At the HISS level, an O interstitial near the Al2O3/Al0.25Ga0.75N(0001) interface (0.9 Å into the amorphous Al2O3 from interface 1, the Ga face, (0001), of Al0.25Ga0.75N against Al2O3, bonded to 3 Al at charge +1, bonded to 3 Al at charge -2) (remark: one site in one model; a metastable level in HSE06; the same calculation in HSE06 missed its lab check) shows a thermodynamic charge transition level ε(-1/-2) referenced to the Al0.25Ga0.75N valence band maximum of 1.82 eV.
According to HISS, an N dangling bond backed by two Si and one Al, with the N replaced by Se, near the Si3N4/polar Al0.25Ga0.75N interfaces (1.1 Å into the amorphous Si3N4 from interface 1, the metal face, (0001), of Al0.25Ga0.75N against Si3N4) (remark: one site in one model; a metastable level in HSE06; the carrier is trapped on other atoms nearby; the same calculation in HSE06 missed its lab check) has a thermodynamic charge transition level ε(+1/0) referenced to the Al0.25Ga0.75N valence band maximum of 1.19 eV.
At the HISS level, an O vacancy near the interface of SiO2 on the polar faces of Al0.25Ga0.75N (1.4 Å into the amorphous SiO2 from interface 2, the N face, (000-1), of Al0.25Ga0.75N against SiO2, at a site bonded to 2 Si) (remark: one site in one model; not converged with the cell's size; the same calculation in HSE06 missed its lab check) shows a thermodynamic charge transition level ε(+2/0) referenced to the Al0.25Ga0.75N valence band maximum of 2.34 eV.